Formula, Space group, Case, Functional, Remark, Electron work function [eV]
IrCo2Ni, P-6m2, "(11-20) surface, 7.8 Å film", HSE06, -, 4.28
Ti5Ge (titanium germanide), Cmmm, "(010) surface plane, 12.7 Å film", r2SCAN, -, 4.60
Au4AgSn intermetallic, -, "(010) thin film, about 13 Å thick (on the ordered crystal's own axes), with Co for the outermost Au", HSE06, doubtful, 4.33
SrRhAs (strontium rhodium arsenide), P63/mmc, "(11-20) surface plane, 8.3 Å film", r²SCAN+SOC, -, 3.43
KNa2Sb, -, "(110) film, about 8 Å thick, with Ag for the outermost Na", N12, -, 3.25
BaAuO2 (barium gold oxide), R-3m, "(11-20) surface plane, 4.2 Å film", BEEF-vdW, -, 4.89
ordered Ba0.8Sr0.2Au, P4/mmm, "(110) surface plane, 8.3 Å film", r2SCAN, -, 2.43
WIr5Al4, P4/mmm, "(110) surface, 8.2 Å film", rev-vdW-DF2, -, 5.26
Au2AgInSb (gold silver indium antimonide), P3m1, "(11-20) surface plane, 8.6 Å film", LDA, -, 4.73
Ta2WCo9 intermetallic, P-3m1, "(0001) surface plane, 18.6 Å film", r2SCAN, -, 5.07
HfTa3Si2 (hafnium tantalum silicide), Fmm2, "(110) surface plane, 4.4 Å film", AM05, -, 3.74
Cr2PdTe6 (chromium palladium telluride), -, isolated sheet, PBEsol, -, 4.88
Ti3WRu4 intermetallic, R-3m, "(11-20) surface plane, 8.6 Å film", PBEsol, -, 4.64
Rh4Ni5, -, "(100) film, about 8 Å thick ({110} on the underlying cubic axes), with Co for the outermost Ni", HSE06, doubtful, 4.15
LaRuNiAs2, P4/nmm, "(100) surface, 8.5 Å film", r2SCAN, -, 3.97
Pd5AgSn3 intermetallic, P63/mcm, "(11-20) surface plane, 7.9 Å film", HSE12s, -, 4.51